* rhombohedral NaBrCl<sub>2</sub> (No. 166): LDA m<sub>h</sub>* (harmonic average over directions) 1.373 m₀
* monoclinic InPt<sub>2</sub>Si<sub>2</sub> (No. 12): r2SCAN+rVV10 E<sub>f</sub> -0.52 eV/atom